First-principles data

Compound; Symmetry; System; Theory; Remark; Result
InGaZnO4 (IGZO); P2/m, monoclinic; interstitial O, Ga and Zn ordered in rows, charge 0, on the O site with 1 Ga at 1.94 Å and 3 In at 2.21 to 2.23 Å, atom: O with 1 O at 1.45 Å, 1 Ga at 1.90 Å and 1 In at 2.17 Å, part of the defect; HSE06 ΔSCF on r2SCAN geometries; such values missed their lab check; O 1s core-level shift with respect to the site-averaged pristine bulk value 1.84 eV
H-covered Si(001)-2×1, strained by +3.0% in its plane; -; "reaction GeH4(g) + H* → GeH3* + H2(g) (exchange with a surface group; the two bonds swap partners) at a surface Si atom, 2.51 nm² cell"; r2SCAN+rVV10; -; "R(Ge-Si) in the transition-state geometry, new bond 3.93 Å; transition-state interatomic distance of the H–H bond made in the reaction 0.79 Å; TS bond length of the Ge–H bond that is cleaved 2.25 Å; TS bond length of the Si–H bond that is cleaved 2.48 Å; lower bound on the imaginary vibrational wavenumber of the transition state 292 cm⁻¹"
bare AlN(10-10); -; N atom (bonded to 2 C and Si, and to Al of the surface) of intact adsorbed SiMe3(NMe2), coverage 1.08 per nm²; r2SCAN+rVV10; at best metastable, as a reacted form is lower; "internuclear distance of the nitrogen-carbon bond 1.49 Å; internuclear distance of the nitrogen-silicon bond 1.86 Å; distance from adsorbate N to the bonded surface Al atom 2.06 Å; height along the surface normal, measured from the adsorbate-free slab's topmost heavy atom 2.1 Å"
pair of bare Cu(111) and, as its reference, amorphous SiO2 with 4.1 OH/nm²; -; "initial uptake of dichlorobis(cyclopentadienyl)hafnium after the inhibitor acetic acid (100 Pa; a full layer wherever it stays), precursor at 10 Pa"; transition-state theory on r2SCAN+rVV10 (no better than guessing on published processes); "this method missed its lab check on sticking probabilities; first steps on ideal surfaces, not a film's selectivity; one patch of a glass that a learned potential made; the limits are for a further step that takes 1 s or no time; the reference surface relaxed to a lower form; the slab has a lower form; this approach missed its lab check on selectivity; uptake on Cu(111) is rough; uptake on SiO2 is rough"; "lower estimate of log10 of the relative uptake rate, Cu(111) vs. SiO2, at T = 150 °C -3.3; lower estimate of log10 of the relative uptake rate, Cu(111) vs. SiO2, at T = 250 °C -4.8; upper end of the range of log10(rate on Cu(111) / rate on SiO2) for uptake at 150 °C 12.1; upper end of the range of log10(rate on Cu(111) / rate on SiO2) for uptake at 250 °C 10.2"
splitting of CH3NH* into CH3* + NH* on the mixed hafnium/nitrogen-terminated HfN(100) surface; -; -; rev-vdW-DF2; "not checked against measurements; the program warned about an electronic state"; reaction energy with each species adsorbed separately 0.01 eV
gas-phase dissociation Mo(iPrCp)H → MoH + iPrCp; -; -; B2GP-PLYP-D3(BJ)//ωB97X-D3(BJ); "not checked against measurements; a ground state's spin is unsure"; bond dissociation energy at 0 K 3.37 eV
α-cristobalite SiO2(101) (4.9 single silanols/nm²); -; ordered monolayer of the silanetriol C10H7F17O3Si (O-H* + R-Si(OH)3 → O-Si(OH)2R* + H2O, R = 1H,1H,2H,2H-perfluorodecyl), 2.45 molecules per nm², 1 per cell; optB88-vdW on rev-vdW-DF2 geometries; "not checked against measurements; the silanes aren't cross-linked"; grafting energy per molecule from the vapour onto the ungrafted surface (favourable when negative) -1.87 eV
the gas-phase dissociative ionization e⁻ + Si(NHtBu) → Si⁺ + NHtBu + 2 e⁻; -; -; ωB97M-V//ωB97X-D3(BJ); not checked against measurements; thermochemical threshold at 0 K 12.10 eV